First-principles data

Compound & Symmetry & Theory & Remark & Mixing energy relative to Al and In in the Fm-3m structure [meV per atom] \\
\hline
AlIn & P4/mmm & DFT (LDA) & doubtful: it includes the strain energy of another functional's geometry & 148.5 \\
ordered Al0.25In0.75 & No. 221 & rSCAN & doubtful: the cell and its end members may not have kept one structure & 140.5 \\
Al3In & Pm-3m & DFT-r2SCAN & doubtful: it includes the strain energy of another functional's geometry & 170.9 \\